Simulation summary

When the Co solute atom at the (0001) surface of Ru in #194 ((01-19) vicinal slab, no reconstruction, alternating A/B steps, avg. terrace width 10.5 Å, step type: B (close-packed, triangular microfacet), 1 Co per 8.1 Å of step, site: step-edge Ru (substitutional)) is calculated with LDA on rescaled PBEsol geometries, the magnetic moment of Co is 0.9 μB.
When the Co_Cu–Co_Cu defect pair in Cu in #225 (108-site supercell, 2.52 Å apart on lattice sites 2.53 Å apart, 4 shared host neighbours, parallel moments) is calculated with DFT-r2SCAN (remark: a lower filling of the d orbitals may be missing), the magnetic moment of Co is 1.83 μB.